Calculated properties

Q: What does PBEsol+DMFT give for cubic Ni$_{4}$ZrSb in F$\bar{4}$3m?
A: The calculated energy gap is 0.00 eV.

Q: What does hybrid DFT (HSE06) give for orthorhombic In$_{3}$Ba$_{7}$O$_{2}$ in Cmmm?
A: The density of states within about 0.4 eV of the Fermi energy is 0.525 states/eV per atom.

Task: estimate the SevenNet-l3i5 (machine-learned potential) result for Hf2Ir2CoNiAl2 in P-4m2 (+2% uniaxial strain along [100]).
Answer: atomic volume 15.1 Å³/atom

Q: What does SevenNet-l3i5 (machine-learned potential) give for cubic NiIrTi$_{6}$ in Pm$\bar{3}$?
A: The ΔH$_{f}$ is -0.41 eV per atom.

Task: estimate the DFT (PBEsol) result for hexagonal AlTi$_{5}$C$_{2}$ in P$\bar{6}$m2.
Answer: density of states within about 0.2 eV of the Fermi energy 0.456 states/eV per atom

Q: What does MACE-MPA-0 (machine-learned potential) give for Mg2ScTaO6 in R3?
A: The softest optical mode frequency at q = 0 (negative if unstable) is 185.2 cm^-1.

Task: estimate the GW (G0W0@r2SCAN) result for monoclinic C$_{10}$H$_{8}$N$_{2}$S$_{2}$ in P2$_{1}$/c.
Answer: calculated energy gap 4.92 eV

Task: estimate the DFT (PBEsol) result for Zr3PbC in Cmcm.
Answer: density of states within about 0.2 eV of the Fermi energy 0.485 states/eV per atom

Q: What does PBEsol+DMFT give for tetragonal triiron aluminide (Fe$_{3}$Al) in I4/mmm (-1% (001) biaxial strain)?
A: The long-time d-shell moment in the paramagnet (maximum over sites) is 2.192 μB and the instantaneous d-shell moment (maximum over sites) is 2.525 μB.

Task: estimate the HSE06+D3 result for triclinic C$_{6}$H$_{10}$Cl$_{4}$N$_{4}$Pd in P$\bar{1}$.
Answer: calculated E$_{g}$ (direct) 3.621 eV

Q: What does DFT-LDA give for hexagonal strontium oxide (SrO) in P6$_{3}$/mmc (-2% (11$\bar{2}$0) biaxial strain) (remark: doubtful)?
A: The CBM effective mass is 0.69 m₀.
In experiments on unstrained SrO (Fm-3m), the electron mass is 0.77 m_e (polaron, Hall mobility).

Task: estimate the DFT (PBEsol) result for triclinic Ga$_{2}$ZnSeTe$_{3}$ in P1 (ordered, space group P1, 42% unlike pairs).
Answer: ΔH$_{f}$ -0.39 eV per atom

Task: estimate the SG4 result for AlZr$_{2}$C MAX phase.
Answer: atomic volume 17.0 Å³/atom

Q: What does DFT-LDA give for monoclinic TiSb$_{3}$P in Pm (uniaxial strain ∥ [010]: +2%) (remark: doubtful)?
A: The E$_{strained}$ − E$_{unstrained}$ is 2.934 meV atom⁻¹.

Task: estimate the CAM-B3LYP result for rhombohedral HfZnO$_{3}$ in R3c.
Answer: calculated energy gap 8.55 eV

Q: What does SCAN give for cubic CaLiH$_{3}$ in Pm$\bar{3}$m?
A: The ΔH$_{f}$ is -0.56 eV per atom.